Calculated properties

HSE06 run on Cd2Zn5S4Se3 (R3m) finished: calculated E_gap = 1.70 eV
HSE06 run on Zr5Al (Cmmm) finished: calculated E_gap = 0.00 eV
r2SCAN run on V2BC (Amm2), on the lattice of Ti2BC finished: calculated E_gap = 0.00 eV
HSEsol run on TaAu2Al (P63/mmc), on the lattice of ZrAu2Al finished: calculated E_gap = 0.00 eV
r2SCAN run on NbWTiO9 (P3m1) finished: calculated E_gap = 0.00 eV
HSE06 run on vacancy-ordered double perovskite Cs2SnBr6 (Fm-3m) finished: calculated E_gap = 2.73 eV
mBJ run on Mg2ZnO3 (I4/mmm), -2.4% uniaxial strain along [110] finished: calculated E_gap = 4.24 eV
LDA run on KIrS2 (P-3m1) finished: calculated E_gap = 1.19 eV
PBEsol+DMFT run on L12 CrPd3 (Pm-3m), -0.5% uniaxial strain along [001] finished: calculated E_gap = 0.00 eV
HSEsol run on Ag2PtPd (P4/mmm) finished: calculated E_gap = 0.00 eV
GLLB-SC run on half-Heusler HfPtGe (F-43m), +2.4% biaxial strain in the (111) plane finished: calculated E_gap = 1.05 eV
HSE06 run on Cs4AuCuAs2 (C2/m), +1.5% uniaxial strain along [100] finished: calculated E_gap = 1.60 eV